First-principles data

formula; symmetry; case; functional; remark; result
Cu2MgSSe3Si; Cm, no. 8; -; PBEsol+D3; -; hole mass (harmonic mean over directions) 0.449 m_e
Mg6S5Se; C222, no. 21; -; DFT (r2SCAN); doubtful; hole mass (harmonic mean over directions) 0.726 m_e
KSnFBr2; P21/m; -; r2SCAN+D3(BJ); -; hole mass (harmonic mean over directions) 0.996 m_e
CdGeK2S2Se2; C2, no. 5; -; DFT (r2SCAN); doubtful; hole mass (harmonic mean over directions) 0.880 m_e
Rb2SrCr2O8; R-3m; -; DFT (r2SCAN); doubtful; hole mass (harmonic mean over directions) 2.905 m_e
Br6Ge2Pb; C2/m, no. 12; -; r2SCAN+rVV10; doubtful; hole mass (harmonic mean over directions) 1.073 m_e
CaI3Tl; P21/m, no. 11; -; vdW-DF-cx; -; hole mass (harmonic mean over directions) 0.731 m_e
SSe2Sr6Te3; Cm, no. 8; -; DFT-PBEsol; doubtful: it relaxed to a cell whose proportions differ from the given one's by over 8%; "hole mass (harmonic mean over directions) 0.405 m_e; energy of mixing from Sr3SeTe2 and Sr3SeS2 in the P-3m1 structure 18.37 meV/atom"
AgBaO6SbSr; I-4, no. 82; -; PBEsol+D3(BJ); doubtful; hole mass (harmonic mean over directions) 1.738 m_e
Ag2GeHgS3Te; P1, no. 1; -; DFT (r2SCAN); -; "hole mass (harmonic mean over directions) 0.333 m_e; energy of mixing from Ag2HgGeTe4 and Ag2HgGeS4 in the I-4 structure 15.89 meV/atom"
Mg2Pb10SSe6Te5; I4mm, no. 107; -; N12; doubtful: the gap is so narrow that the bands may be inverted; hole mass (harmonic mean over directions) 0.125 m_e
GaBP2; Cmmm; -; r2SCAN-L; -; "hole mass (harmonic mean over directions) 0.359 m_e; energy of mixing from GaP and BP in the P42/mnm structure 145.0 meV/atom"
Mo4Se10W; Cm, no. 8; nanosheet, 1 layer; r2SCAN+D3(BJ); -; hole mass (harmonic mean over directions) 0.562 m_e
La3O12ScSn2Sr2; R3, no. 146; -; DFT (r2SCAN); -; "hole mass (harmonic mean over directions) 2.425 m_e; energy of mixing from SrLa2SnO6 and SrSc2SnO6 in the R3 structure -27.99 meV/atom"
Al3Ba2GaO8; P3, no. 143; -; WC; doubtful; hole mass (harmonic mean over directions) 2.296 m_e
Bi4SSeTe4; P2/m, no. 10; -; r2SCAN+D3(BJ); -; "hole mass (harmonic mean over directions) 0.193 m_e; shear modulus (Hill average) 18.38 GPa; Young's modulus (Hill average) 45.65 GPa; energy of mixing from Bi2Te2Se and Bi2Te2S in the R-3m structure 2.284 meV/atom; Poisson's ratio (Hill average) 0.242"
AsCsH2; Cm, no. 8; -; WC; -; hole mass (harmonic mean over directions) 1.971 m_e
BrClCs2F12; R-3, no. 148; -; DFT (r2SCAN); doubtful; hole mass (harmonic mean over directions) 6.010 m_e
PbTe2Zn; R3m, no. 160; -; N12; -; hole mass (harmonic mean over directions) 0.437 m_e
CdHgS3Zn; C2, no. 5; -; DFT (r2SCAN); -; hole mass (harmonic mean over directions) 0.704 m_e
Fe4GeSi7; Imm2, no. 44; -; optPBE-vdW; doubtful: the gap is so narrow that the bands may be inverted; hole mass (harmonic mean over directions) 0.268 m_e
OSbSe; C2, no. 5; nanosheet, 2 layers; DFT-PBEsol; -; hole mass (harmonic mean over directions) 0.343 m_e
CuHf2LaN4; Cmcm, no. 63; -; HISS; -; hole mass (harmonic mean over directions) 0.557 m_e
Ag3Na9O16Sb4; P2, no. 3; -; DFT-PBEsol; -; hole mass (harmonic mean over directions) 2.236 m_e